Simulation summary

| crystal | symmetry | case | method | result |
|---|---|---|---|---|
| Sn₂MnSe₃S₃ | Cm | ε_biax = +0.5% in the (001) plane | DFT-LDA | magnetic moment per atom 0.33 μ_B/atom |
| Al₄NP₂As | Pm | - | GGA-PBEsol | Debye temperature (elastic) 504.7 K |
| Ca₂ZrBiO₆ | P2₁/c | fixed Sr₂ZrBiO₆ cell | GGA-PBEsol | DOS within ~0.4 eV of E_F 0.222 states/eV per atom |
| Ni₂AuIn | P4/mmm | ε_biax = +1.5% in the (100) plane | r²SCAN | c 3.639 Å; density 12.20 g/cm³; average nearest-neighbor distance ⟨d_NN⟩ 2.683 Å; min. In–1NN distance 2.683 Å; longest In–X distance (X = first-shell neighbor) 2.834 Å; ε_zz (z normal to the (100) plane) -1.614 % |